Calculated properties

MgRu2O8 (P1) by r2SCAN+rVV10 → electric field gradient Vzz at Mg -0.97 ×10²¹ V/m², asymmetry parameter η of the Mg EFG tensor 0.98, Mg quadrupolar coupling magnitude 4.66 MHz, highest NQR transition frequency for Mg 1.24 MHz
Zn7Ag3Cu2 (P2/m, #10) by r²SCAN → electric field gradient Vzz at Cu -0.47 ×10²¹ V/m², asymmetry parameter η of the Cu EFG tensor 0.33, Cu quadrupolar coupling magnitude 2.48 MHz, highest NQR transition frequency for Cu 1.26 MHz
Rb2MgMnH6 (P-3m1) by r²SCAN → electric field gradient Vzz at H 0.59 ×10²¹ V/m², asymmetry parameter η of the H EFG tensor 0.44, H quadrupolar coupling magnitude 0.041 MHz, highest NQR transition frequency for H 0.035 MHz
GaAu2La5 (I4/mcm, #140) by r²SCAN → electric field gradient Vzz at Ga -0.59 ×10²¹ V/m², asymmetry parameter η of the Ga EFG tensor 0.00, Ga quadrupolar coupling magnitude 2.44 MHz, highest NQR transition frequency for Ga 1.22 MHz
ZnSb (Imm2) by r2SCAN+rVV10 → electric field gradient Vzz at Zn 5.35 ×10²¹ V/m², asymmetry parameter η of the Zn EFG tensor 0.41, Zn quadrupolar coupling magnitude 15.8 MHz, highest NQR transition frequency for Zn 4.59 MHz, electric field gradient Vzz at Sb 33.3 ×10²¹ V/m², asymmetry parameter η of the Sb EFG tensor 0.10
Pt6Ni6Y (Immm, #71) by r²SCAN → electric field gradient Vzz at Y -2.50 ×10²¹ V/m², asymmetry parameter η of the Y EFG tensor 0.65
AgCs2I5 (Fmmm, #69) by r2SCAN+rVV10 → electric field gradient Vzz at Cs -3.45 ×10²¹ V/m², asymmetry parameter η of the Cs EFG tensor 0.87, Cs quadrupolar coupling magnitude 0.286 MHz, highest NQR transition frequency for Cs 0.056 MHz, electric field gradient Vzz at Ag -15.5 ×10²¹ V/m², asymmetry parameter η of the Ag EFG tensor 0.10
AlRhNi8La2 (Cmmm, #65) by r²SCAN → electric field gradient Vzz at La 8.00 ×10²¹ V/m², asymmetry parameter η of the La EFG tensor 0.24, La quadrupolar coupling magnitude 39.8 MHz, highest NQR transition frequency for La 8.49 MHz, electric field gradient Vzz at Rh -10.1 ×10²¹ V/m², asymmetry parameter η of the Rh EFG tensor 0.31